Computed values

- clean β-Si3N4(0001) surface, surface Si atom (bonded to 3 N, and to C of the adsorbate; 0.2 Å below the adsorbate-free surface's top heavy atom; one of 2 alike) beside reacted MgCp2 (split into C5H5Mg (on N and Si) and C5H5 (on Si)), surface coverage 0.67 nm⁻²: r2SCAN+rVV10 (remark: the surface is metastable, as it has a lower form; other products may be lower) shortest bond length Si-N 1.69 Å, longest bond length Si-N 1.79 Å, bond length Si-C (to the adsorbate) 1.92 Å